r2SCAN meta-GGA gives tetragonal CuGaSnGeAs4 (space group I-4, tetragonal) a crystal density of 5.51 g cm⁻³, a signed distance to the hull of all other phases (positive above) of 9 meV per atom and an electronic DOS g(EF) of 0.01 per eV per atom.
r2SCAN+U predicts that trigonal Zn2FeScO5 (space group P3m1, trigonal) has a crystal density of 4.97 g cm⁻³.
r2SCAN meta-GGA gives LiSbO3 (space group Pnna) a crystal density of 5.42 g cm⁻³, a signed distance to the hull of all other phases (positive above) of -51 meV per atom and an energy of cohesion of 4.38 eV/atom.
r2SCAN meta-GGA predicts that tetragonal Zr2Nb3Sn3 (space group I4/m, tetragonal) has a crystal density of 8.27 g cm⁻³, a signed distance to the hull of all other phases (positive above) of 55 meV per atom, an energy of cohesion of 5.42 eV/atom and an electronic DOS g(EF) of 0.70 per eV per atom.